Ni5Ge2Si3 [P2/m] was studied in DFT (PBEsol), where its density equals 7.234 g/cm³, its mean distance to the nearest neighbour equals 2.397 Å, its lattice constant a equals 6.166 Å, its lattice constant b equals 2.643 Å, its lattice constant c equals 7.370 Å and its β of the conventional cell equals 91.57 °.